With DFT-r2SCAN, we obtain for Sr4Sn4O11 [#1] an elastic constant (C24) of -9.3 GPa, an elastic constant (C25) of 3.8 GPa, an elastic constant (C26) of 9.9 GPa, an elastic constant (C34) of -3.0 GPa, an elastic constant (C35) of -1.2 GPa and an elastic constant (C36) of 27.3 GPa. Calculations on copper(II) phosphate [#14] with DFT-r2SCAN yield an energy above hull of 7 meV/atom, a cohesive energy of 4.83 eV/atom and a density of 4.63 g/cm³.